Simulation summary

a-InGaZnO₄ (low density, 4.75 g/cc), In atom (neighbours O at 2.06, 2.08 and 2.14 Å; H at 1.71 Å; nearest metal Zn at 3.16 Å; 1.71 Å from the defect) at interstitial H (charge -1; as H on metal; nearest metals In at 1.7 Å, Zn at 2.8 Å, Ga at 3.6 Å and Ga at 3.8 Å) | r²SCAN (remark: such values missed their lab check, which had only other elements; a learned potential made the glass; usually not the lowest form at this charge) | C_Q (e²qQ/h) of ¹¹⁵In -436 MHz | EFG asymmetry parameter η 0.39